At the BEEF-vdW level, Sc2Co3Cu3Au (Cm) (remark: doubtful: it includes the strain energy of another functional's geometry) shows a formation energy referenced to the Fmmm phases of Sc2Co3Cu4 and Sc2Co3Au4 of -14.65 meV atom⁻¹.